Computed values

| Compound | Space group | Case | Theory | Remark | Result |
|---|---|---|---|---|---|
| Cs3K2AuSb2 | R-3m | - | v2-sregTM | - | electron effective mass 0.22 m_e |
| hexagonal Na2Zn2GeSn | P-6m2, No. 187 | - | DFT-PBEsol | - | elastic constant C44 17.65 GPa; Poisson's ratio (Hill average) 0.234; longitudinal speed of sound in a polycrystal 3.743 km/s; transverse speed of sound in a polycrystal 2.205 km/s; elastic Debye temperature 265.8 K |
| tetragonal Au6PdLi | I4/mmm, No. 139 | - | PET-OMat-S (machine-learned potential) | - | bulk modulus 118 GPa |
| trigonal arsenic triselenide | P-3m1, No. 164 | - | rev-vdW-DF2 | - | lowest optical phonon at the zone centre (negative if imaginary) 64.55 cm⁻¹ |
| rhombohedral Ag3Na3Sb2 | R-3m, No. 166 | - | PET-OMat-S (machine-learned potential) | - | bulk modulus 27 GPa |
| tetragonal PbSn4GeSi2 | I-4, No. 82 | - | HISS | - | volume 29.3 Å³/atom |
| trigonal Rh3P3I5Cl | P31m, No. 157 | - | r2SCAN+rVV10 | doubtful: it includes the strain energy of another functional's geometry | formation energy -0.58 eV/atom |
| rhombohedral nickel stannate | R-3, No. 148 | - | r2SCAN+rVV10 | - | volume 11.0 Å³/atom |
| rhombohedral nickel carbide | - | +2.4% biaxial strain in the (0001) plane, other dimensions held | DFT-PBEsol | - | lowest optical phonon at the zone centre (negative if imaginary) 128.7 cm⁻¹ |
| trigonal SrBa2O3 | P-3m1, No. 164 | - | optB88-vdW | - | electron effective mass 0.53 m_e |
| orthorhombic PtPdSe2 | Pmmm, No. 47 | - | DFT-r2SCAN | - | density of states within about 0.2 eV of the Fermi level 0.136 states/eV per atom |
| BaNiZnF6 | P312 | - | rMS-RPBEl | - | largest spin moment on one atom 1.753 μB |
| cubic Li2ZrY | Fm-3m, No. 225 | on the lattice of YZrZn2 | rev-vdW-DF2 | doubtful | mean Fermi velocity 2.342 10⁵ m/s |
| tetragonal Zn2SSe | P-4m2, No. 115 | at 4.5 GPa | Stillinger-Weber (force field) | - | lowest optical phonon at the zone centre (negative if imaginary) 83.79 cm⁻¹ |
| rhombohedral NbLu2NaO6 | R3, No. 146 | - | BLYP | doubtful | hole mass (harmonic mean over directions) 3.123 m_e |
| rhombohedral Zn3Cd2CuO6 | R3, No. 146 | - | DFT-PBEsol | - | volume 13.0 Å³/atom |